Formula & Symmetry & Theory & Remark & Mixing enthalpy with respect to I4/mmm Rb$_2$CdCl$_2$Br$_2$ and I4/mmm K$_2$CdCl$_2$Br$_2$ [meV/atom] \\
\hline
K$_3$RbCd$_2$Cl$_4$Br$_4$ & Amm2 & PBEsol & doubtful: the cell and its end members may not have kept one structure & 0.655 \\
KRbCdCl$_2$Br$_2$ & Cmcm & HSE06 & - & 1.207 \\